First-principles data

Q: What does DFT (r2SCAN) give for tetragonal radium magnesium osmium hydride RaMg2OsH8 (P4_2/mmc, no. 131)?
A: The calculated lowest direct bandgap is 2.59 eV and the bandgap calculated with spin–orbit coupling (SOC) is 2.35 eV.

Q: What does hybrid DFT (HSE06) give for YGaF6 (Fm-3m)?
A: The calculated lowest direct bandgap is 9.03 eV and the bandgap calculated with spin–orbit coupling (SOC) is 9.02 eV.

Q: What does hybrid DFT (HSE06) give for monoclinic CeSeCl (P2_1/c, no. 14)?
A: The calculated lowest direct bandgap is 3.24 eV.

Task: estimate the hybrid DFT (HSE06) result for cubic rubidium protactinium oxide RbPaO3 (Pm-3m, no. 221).
Answer: calculated lowest direct bandgap 5.24 eV, bandgap calculated with spin–orbit coupling (SOC) 4.23 eV and calculated direct band gap with SOC 4.73 eV

Q: What does hybrid DFT (HSE06) give for hexagonal KCo(HCO2)3 (P6_322, no. 182)?
A: The calculated lowest direct bandgap is 4.94 eV.

Q: What does hybrid DFT (HSE06) give for SmPaGe2O8 (I-4m2) (remark: 4f levels left out)?
A: The calculated lowest direct bandgap is 4.92 eV, the bandgap calculated with spin–orbit coupling (SOC) is 4.49 eV and the calculated direct band gap with SOC is 4.53 eV.

Q: What does hybrid DFT (HSE06) give for orthorhombic gadolinium yttrium oxide Gd3YO6 (Cmc2_1, no. 36)?
A: The calculated lowest direct bandgap is 5.49 eV.

Q: What does hybrid DFT (HSE06) give for Fe2SiO4 (Pnma)?
A: The calculated lowest direct bandgap is 3.19 eV.

Task: estimate the hybrid DFT (HSE06) result for Er3Si3O10F (P21/c) (remark: 4f levels left out).
Answer: calculated lowest direct bandgap 7.05 eV

Task: estimate the hybrid DFT (HSE06) result for rhombohedral lanthanum cobalt palladium oxide La2CoPdO6 (R-3, no. 148).
Answer: calculated lowest direct bandgap 2.39 eV

Q: What does hybrid DFT (HSE06) give for hexagonal lithium titanium oxide Li8TiO6 (P6_3cm, no. 185)?
A: The calculated lowest direct bandgap is 6.01 eV and the bandgap calculated with spin–orbit coupling (SOC) is 5.95 eV.

Q: What does hybrid DFT (HSE06) give for K2ThBr8 (C2/m)?
A: The calculated lowest direct bandgap is 3.23 eV, the bandgap calculated with spin–orbit coupling (SOC) is 3.12 eV and the calculated direct band gap with SOC is 3.19 eV.